{"formula": "Cs2 Cu3 F12 Zr1", "sg": "R-3m", "xc": "DFT-HSE06", "largest site-resolved magnetic moment [μ_B]": 0.83, "J_s [T]": 0.04, "energetic preference for ferromagnetism over the lowest-lying alternative ordering [meV per magnetic atom]": -20}
{"formula": "Cl3 Fe1 O1 Pd1", "sg": "Pm", "xc": "r²SCAN+U+rVV10", "ρ_calc [g/cm3]": 4.24, "formation energy with respect to competing phases [meV atom⁻¹]": 127}